Calculated properties

According to PBE0@PBE, WMoO6 [Imma] (-0.5% biaxial strain in the (100) plane) has a calculated VBM–CBM gap of 2.4 eV.
At the GW (G₀W₀@PBE) level, Al₂AsSb [Pmn2₁, #31] (-3% strain applied along the [010] axis) shows a calculated lowest direct band-gap energy E_dir of 1.441 eV.